DFT results

At the r²SCAN+rVV10 with HSE06 band edges level, the Ga(010)/single-layer MoSe₂ contact (remark: this method failed a lab check: a barrier's change between two contacts, against spectra) shows a Schottky barrier Φn of 0.674 eV and a Schottky barrier Φp of 1.131 eV.
According to r²SCAN+rVV10 with HSE06 band edges, Te₂O₅(001) covered by ThIr₅(0001) (remark: this method failed a lab check: a barrier's change between two metals on one substrate) has a Schottky barrier Φn of 0.82 eV and a Schottky barrier Φp of 2.51 eV.
At the r²SCAN+rVV10 with HSE06 band edges level, GdTaO₄(001) covered by HfMo₂(100) (remark: this method failed a lab check: a barrier's change between two metals on one substrate; 4f levels left out) shows a Schottky barrier Φn of 1.38 eV and a Schottky barrier Φp of 4.22 eV.
According to r²SCAN+rVV10 with HSE06 band edges, InPO₄(011) covered by TaSi₂(101̄1) (remark: this method failed a lab check: a barrier's change between two metals on one substrate) has a Schottky barrier Φn of 1.09 eV and a Schottky barrier Φp of 3.43 eV.
According to HSE06 hybrid DFT, C substituting for Ge or Si at the PtSi(110)/Si₀.₅Ge₀.₅(111) interface (1.25×10¹⁴ per cm²) (remark: another sort of site lies lower; the Fermi level reaches a band edge; an idealized interface; the same calculation in r2SCAN failed its lab check) has an n-type SBH of 0.98 eV and a hole Schottky barrier height of -0.06 eV.
At the r²SCAN+rVV10 with HSE06 band edges level, orthorhombic perovskite BaTiO₃(100) covered by LaRu₂(100) (remark: this method failed a lab check: a barrier's change between two metals on one substrate) shows a Schottky barrier Φn of 0.17 eV and a Schottky barrier Φp of 3.35 eV.
At the r²SCAN+rVV10 with HSE06 band edges level, the Co(0001)/single-layer TiS₃ contact (remark: the sheet didn't stay whole; this method failed a lab check: a barrier's change between two contacts, against spectra) shows a Schottky barrier Φn of 0.143 eV and a Schottky barrier Φp of 0.972 eV.
According to r²SCAN with HSE06 band edges, AlGaN₂(101̄0) with a ScIr overlayer (remark: this method failed its lab check) has a Schottky barrier Φn of 1.57 eV and a Schottky barrier Φp of 2.61 eV.
At the r2SCAN meta-GGA level, H interstitial at the C49-TiSi₂(021)/Si(110) interface (1.19×10¹⁴ per cm²) (remark: an idealized interface; this method failed its lab check) shows an n-type SBH of 0.31 eV and a hole Schottky barrier height of 0.47 eV.
According to r²SCAN with HSE06 band edges, β-Ga₂O₃(100) with a Ca overlayer (remark: this method failed its lab check) has a Schottky barrier Φn of 0.12 eV and a Schottky barrier Φp of 4.06 eV.
According to r²SCAN+rVV10 with HSE06 band edges, Cmcm Hf3AlN(001) on Fddd SrN6(001) (remark: this method failed a lab check: a barrier's change between two metals on one substrate) has a Schottky barrier Φn of 1.77 eV and a Schottky barrier Φp of 3.14 eV.
According to r²SCAN+rVV10 with HSE06 band edges, monolayer PtSe2 on Zr(0001) (remark: this method failed a lab check: a barrier's change between two contacts, against spectra) has a Schottky barrier Φn of 1.237 eV and a Schottky barrier Φp of 0.504 eV.